DFT results

1. ScFeCl₆, two-dimensional (2D) nanosheet: DFT-PBE (remark: doubtful) directionally averaged hole effective mass (harmonic mean) 4.464 m_0
2. Hf₃Si₃N₈ in Imm2, no. 44, external pressure of 4 GPa: DFT-PBEsol directionally averaged hole effective mass (harmonic mean) 1.959 m_0